Formula & Symmetry & System & Functional & Remark & Result \\
\hline
BrCa$_{3}$ClIP & No. 47 & - & r²SCANh & doubtful: the cell and its end members may not have kept one structure & energy of mixing from Ca3PClBr2 and Ca3PClI2 in the P4/mmm structure 4.120 meV/atom \\
Ba$_{3}$Ge$_{4}$Zn$_{2}$ & - & film, in (110) orientation,, thickness ≈ 8 Å, indices referred to the ordered cell, Hg substituted for the outermost Zn & HSE06 & - & calculated band gap 0.0 eV \\
ScSb & P63/mmc & - & r2SCAN & - & density of states within about 0.2 eV of the Fermi level 0.168 states/eV per atom \\
S$_{2}$Se$_{2}$TiZr & No. 10 & free-standing 2D crystal, layer count 1 & r²SCAN+D3(BJ) & - & cleavage energy 0.4 J/m² \\
CsLaSTe & No. 160 & (11$\bar{2}$0) surface plane, 8.9 Å thick & HISS & - & calculated band gap 3.0 eV \\
Ca$_{4}$Cd$_{3}$CuO$_{8}$ & No. 139 & - & MACE-MPA-0 (machine-learned potential) & - & volume 14 Å³ per atom \\
AlCu$_{2}$Pt & No. 119 & neutral Pt monovacancy, 32-site supercell & PBEsol & - & density of states within about 0.4 eV of the Fermi level 0.348 states/eV per atom \\
Sc5RhPd4 & P4/mmm & - & SevenNet-0 (machine-learned potential) & - & shear modulus (Hill average) 10.00 GPa; Young's modulus (Hill average) 29.17 GPa; elastic constant C11 124.0 GPa; elastic constant C12 116.8 GPa; elastic constant C13 116.5 GPa; elastic constant C33 120.2 GPa \\
BaO$_{5}$RhSr$_{2}$ & No. 71 & Bi-on-Rh substitution, sublattice concentration 1/4 & r2SCAN & - & substitution energy 0.3 eV \\
FeNiPt$_{2}$ & No. 119 & (1 0 0) surface plane, 3.7 Å thick & LDA & - & work function 5.4 eV \\
ordered GaSe$_{0.75}$S$_{0.25}$ & No. 12 & - & LDA & - & mean electron mass 0.13 electron masses \\
MgPdY & No. 62 & (0 0 1) surface plane, 12.8 Å thick & r2SCAN & - & surface energy 1.2 J/m² \\